Formula, Symmetry, Case, Method, Remark, Result
Pt(111) with 3.7 Br per nm² on its terrace, -, "etch step *PtBr + *Br → PtBr2(g) (the Pt is an adatom, and takes Br from the terrace), 1.07 nm² cell", r2SCAN+rVV10, not checked against measurements; its electronic state is in doubt; other bonds change too, "energy change of the surface reaction up to the adsorbed products, without desorption -0.46 eV"
the reaction CH2N* → HCN* + H* on Al/Ir-terminated IrAl(110), -, -, rev-vdW-DF2, this method missed its lab check, activation energy (E_a) relative to the adsorbed reactant state 1.19 eV
α-quartz SiO2, -, "vacant Si site next to F substituting for O, charge -1, C1 symmetry", r²SCAN, -, F–Si bond length at the defect 1.571 Å; bond length r(O–O) in the defect center 1.479 Å; total spin magnetic moment 0 μ_B
fluorine-functionalized amorphous HfO2 at a coverage of 6.7 F/nm², -, "reaction F* + RuO4 → RuO4F* (bound by one of its O in the place of that F), 1.19 nm² cell, gas at 10 Pa", transition-state theory on rev-vdW-DF2//r2SCAN+rVV10, this method missed its lab check on sticking probabilities; one patch of a glass that a learned potential made; the slab has a lower form, "activation energy of the reaction from the adsorbed state, from the local Arrhenius slope at 250 °C 1.59 eV; log10 of the first-order rate constant for reaction of the adsorbed species, in s⁻¹, at 250 °C -3.6; log10 of the reverse rate constant in s⁻¹ at 250 °C 10.2; log10 of the site-normalised forward rate (s⁻¹) at 250 °C, reverse step neglected -9.0"
Si–N bond cleavage in the silicon oxynitride cluster model Si(OSiH3)(NH2)2-NHSiH3 by HF2⁻ in aqueous solution, -, "3 further explicit waters, etchant at 1 mol/L, associative path", r2SCAN-D4/SMD//B3LYP-D4, this method missed its lab check, G(product complex) − G(separated reactants) at 25 °C -54.5 kJ/mol
bare Si(001)-2×1, -, "reaction GeH3SiH3(g) → GeH2SiH3* + H* (dissociative adsorption) at the two atoms of one dimer (bare Si and bare Si), 2.36 nm² cell", transition-state theory on HSE06-D3(BJ)//r2SCAN+rVV10, r2SCAN+rVV10 missed its lab check on barriers, decadic logarithm of the rate of passage over the barrier (s⁻¹ per empty site) starting from gas at 1 Torr and 600 °C 4.5; decadic logarithm of the rate of passage over the barrier (s⁻¹ per empty site) starting from gas at 1 Torr and 800 °C 4.0; decadic logarithm of the rate of passage over the barrier (s⁻¹ per empty site) starting from gas at 1 Torr and 1000 °C 3.7; log_10 k(400 °C) for barrier crossing by the adsorbed reactant (k in s⁻¹) 10.2; log_10 k(600 °C) for barrier crossing by the adsorbed reactant (k in s⁻¹) 10.7; log_10 k(800 °C) for barrier crossing by the adsorbed reactant (k in s⁻¹) 11.0
interstitial fluorine in an orthorhombic-phase Hf0.5Zr0.5O2 stack with (001)-oriented tungsten top and bottom electrodes, -, "1.9 Å from the electrode's outer plane at interface 1, 7.5×10¹³ per cm²", r²SCAN, one site in one model, "change in the electrode's Bader electron count caused by the defect -0.52; F–Hf bond length, the shortest bond of the F atom 2.09 Å; fluorine Bader charge -0.83 e"
w-GaN:B with B at 8.33% of cation sites, -, "(0001) film at -1% biaxial strain, one quasi-random Ga44B4N48 cell, single domain", LDA, not checked against measurements, elastic stiffness constant C11 407 GPa; elastic stiffness constant C12 159 GPa; elastic stiffness constant C13 110 GPa; elastic stiffness constant C33 446 GPa; elastic stiffness constant C44 102 GPa
isolated neutral B–Nb atom pair, -, "lowest electronic state found, relative to the separate atoms", scalar-relativistic PBE0, not checked against measurements, two-body interaction energy at 0.4 Å separation 856.3 eV; two-body interaction energy at 0.45 Å separation 618.8 eV; two-body interaction energy at 0.5 Å separation 458.3 eV; two-body interaction energy at 0.6 Å separation 266.3 eV; two-body interaction energy at 0.7 Å separation 160.1 eV; two-body interaction energy at 0.8 Å separation 95.85 eV
"thermal ALD of CoSi2 on Si-terminated CoSi2(111) from Co(iPr-dad)2, then SiH4, then H2", -, "doses: 10 Pa for 2 s then 100 Pa for 10 s then 100 Pa for 10 s, with 5 s purges, iPr-dad: 1,4-diisopropyl-1,4-diazabutadiene", a mean-field microkinetic model on rev-vdW-DF2 (worse than guessing on published processes), "this model missed its lab check; growth from the precursor alone may be false; the model has no sink for the precursor's carbon, so any that stays limits growth; no growth of CoSi2, with solid SiC favoured; that may be false, as this functional puts deposition too far uphill", net Co growth per cycle at 100 °C 0.00 atoms/nm²; net Si growth per cycle at 100 °C 0.00 atoms/nm²
non-crystalline In–Ga–Zn oxide with [In]:[Ga]:[Zn] = 2:3:1, -, "O atom (bonded to 2 In and 2 Ga; 3.03 Å from the defect) at interstitial H (charge +1; as a hydroxyl; nearest metals In at 2.7 Å, In at 2.8 Å, In at 2.9 Å, In at 2.9 Å and In at 3.0 Å)", LAK on r2SCAN geometries, such values missed their lab check; a learned potential made the glass, ¹⁷O quadrupole coupling C_Q (eQV_zz/h) 3.99 MHz
Σ3 (55-7)/(-1-13)[1-10] asymmetric tilt grain boundary in fcc Al, -, -, r2SCAN + Landauer transport, this method missed its lab check; a lower structure may exist, "RA product 0.267 fΩ m²; electron reflection coefficient R (mean), (55-7) side incidence 26.5 %; electron reflection coefficient R (mean), (-1-13) side incidence 28.5 %; Landauer conductance per unit area 1.031 ×10¹⁵ S/m²"
the gas-phase ion-pair formation e⁻ + BH2(NHtBu) → BH(NHtBu)⁺ + H⁻ + e⁻, -, -, r2SCAN-D4//ωB97X-D3(BJ), not checked against measurements, thermodynamic threshold (T = 0 K) 9.94 eV
p(2×2) buckled-dimer model of the bare Si0.5Ge0.5(100) surface, -, "one impact of a neutral 25 eV Ar atom, incident along the normal, on a line that passes 0.68 Å from Ge 4.4 Å below the top and 1.25 Å from Si 5.8 Å below the top, slab at 0 K", r2SCAN molecular dynamics, "one trajectory, not a mean", nearest approach of the impinging particle to any germanium atom 1.61 Å; nearest approach of the impinging particle to any silicon atom 2.06 Å; maximum E_recoil over all Si atoms of the slab 1.45 eV; maximum E_recoil over all Ge atoms of the slab 10.62 eV
cubic ZnTe, F-43m, "ISF lying in the (111) plane, under 3% compressive strain along the plane's normal, counting the work against that constant stress, repeated every 48 Å", HSE06 on r2SCAN geometries, not checked against measurements; a shift away from the gap comes only from the repetition, calculated decrease in band gap 0.000 eV; valence-band offset relative to the perfect crystal (positive when the edge is higher) -0.010 eV; conduction band minimum relative to that of the pristine bulk -0.010 eV
amorphous InGaZnO4 cooled from the melt at 270 K/ps, -, "O atom (bonded to 2 In and 1 Ga; 3.71 Å from the defect) at interstitial H (charge -1; as a hydroxyl; nearest metals Zn at 2.5 Å, In at 2.5 Å, In at 2.7 Å, Zn at 2.7 Å and Zn at 2.8 Å)", r²SCAN, "such values missed their lab check; a learned potential made the glass; the structure isn't a minimum in HSE06; it may ionize in a larger cell; metals trap two of the electrons, and in HSE06 such forms are almost never as stable as charge +1; includes a lasting rearrangement of the glass", ¹⁷O quadrupole coupling C_Q (eQV_zz/h) 5.67 MHz; electric field gradient asymmetry parameter 0.54
β-Si3N4(0001) surface with 6.0 NH2 groups and 6.0 NH groups per nm², -, "etch step (*N)SnF3 + HF(g) → *NH + SnF4(g) (HF breaking the last Sn-N back bond; once the site has reacted with 2 HF; Sn in place of the reacting Si atom; the site also has a dative bond to *NH; the site also has a dative bond to *NH2), 1.50 nm² cell", HSE06-D3(BJ)//r2SCAN+rVV10 with a ωB97M-V cluster correction, r2SCAN+rVV10 missed its lab check on barriers, "forward barrier from the adsorbed state 1.29 eV; energy of the transition state with respect to the infinitely separated reactants 0.60 eV; activation energy of the reverse reaction starting from the adsorbed products 1.78 eV; overall energy barrier (largest increase from any state to a subsequent one, including desorption) 2.65 eV"
a single Au adatom on Pd(111), -, -, transition-state theory on PBEsol, the same calculation in r2SCAN+rVV10 missed its lab check on barriers, k_hop per path along the easiest direction (T = 25 °C) 6.3e+09 s⁻¹; k_hop per path along the easiest direction (T = 100 °C) 1.8e+10 s⁻¹; k_hop per path along the easiest direction (T = 250 °C) 6.3e+10 s⁻¹
orthorhombic LaPt, Cmcm, "(111) top surface, current in that plane and perpendicular to [1-10], single crystal with fully diffuse surfaces", r2SCAN + a Boltzmann size-effect model, not checked against measurements; its bulk resistivity comes from a calculation that missed its lab check, "ρ_film (5 nm, 295 K) 27.8 μΩ·cm; ρ_film (10 nm, 295 K) 22.1 μΩ·cm; ρ_film (20 nm, 295 K) 19.1 μΩ·cm"
gas-phase reaction AlCl2(OH) → AlCl(OH) + Cl, -, -, PBE0-D3(BJ), -, "r(Al-Cl), leaving ligand, reactant geometry 2.078 Å; total WMBO to the leaving ligand 0.94; relaxed force constant of the breaking bond 272 N/m; sum of Bader atomic charges over the leaving ligand in the reactant -0.81 e; non-ZPE-corrected dissociation energy to fragments in their unrelaxed geometries 483 kJ/mol"
gas-phase dissociative electron attachment e⁻ + Rh(MeCp)(CO)2 → Rh(MeCp)(CO)⁻ + CO, -, -, B2GP-PLYP-D3(BJ)//ωB97X-D3(BJ), not checked against measurements, thermodynamic threshold (T = 0 K) 0.95 eV
wurtzite AlN(0001) capacitor with short-circuited Ir(110) electrodes, -, "8 cation planes thick, fcc Ir strained to fit the film, abrupt single-domain model, at the interface that the polarization points away from", r2SCAN+rVV10, not checked against measurements, areal density of N(film)–Ir(electrode) contacts 12.0 per nm²; smallest interatomic separation between film-side N and electrode-side Ir 2.05 Å; mean contact distance d(N_film–Ir_electrode) 2.16 Å; areal density of Al(film)–Ir(electrode) contacts 19.2 per nm²; smallest interatomic separation between film-side Al and electrode-side Ir 2.65 Å; mean contact distance d(Al_film–Ir_electrode) 2.96 Å
amorphous In-Zn oxide (In:Zn = 1:3), -, "Zn atom (bonded to 4 O at 1.94 to 1.98 Å), defect-free, quenched sample 1", LAK on r2SCAN geometries, such values missed their lab check; a learned potential made the glass, C_Q(⁶⁷Zn) -11.1 MHz
the intermediate in the aqueous cleavage of the Si-Cl bond of SiH3-Cl by F⁻, -, "3 further explicit waters, etchant at 1 mol/L, associative path; at this point: adduct", ωB97M-V/SMD//B3LYP-D4, -, Si-Cl WBO (bond to leaving group) 0.32; q_IAO(central Si) 0.98 e; leaving-chlorine IAO charge -0.72 e; Si-F Wiberg bond order (new bond) 0.48